Simulation summary

Within r2SCAN+D3(BJ), Sr2Pd2Ga [Fdd2] (remark: doubtful: it includes the strain energy of another functional's geometry) is found to have a formation energy of -0.71 eV/atom.